DFT results

nickel germanide in I4/mmm; MACE-MPA-0 (machine-learned potential); energy of formation -0.18 eV/atom
Ir5Co7 in P3m1; DFT (r2SCAN) (remark: not the ground state); net moment 1.29 μB/atom
Ge2Se3 in Pnma; SevenNet-0 (machine-learned potential) (remark: doubtful: it includes the strain energy of another functional's geometry); energy of formation -0.22 eV/atom
HfZr2CrN4 in C2; DFT (r2SCAN); energy of formation -1.60 eV/atom
CoPt6Sn in P4/mmm; hybrid DFT (HSE06); density of states within about 0.2 eV of the Fermi level 0.354 states/eV per atom; spin polarisation near the Fermi level -13.16 %; largest spin moment on one atom 2.535 μB
Al7PSb6 in I-4m2; DFT (r2SCAN); mean electron mass 0.28 m_e
Na2CoSe2 in Ibam, ++− spin pattern; BEEF-vdW; density of states within about 0.4 eV of the Fermi level 0.623 states/eV per atom; spin polarisation near the Fermi level -20.00 %; largest spin moment on one atom 2.092 μB; energy relative to the parallel start -13.63 meV per Co atom
Fe3Al2Sn in P-3m1; hybrid DFT (HSE06); density of states within about 0.2 eV of the Fermi level 0.287 states/eV per atom; spin polarisation near the Fermi level -34.18 %; largest spin moment on one atom 2.438 μB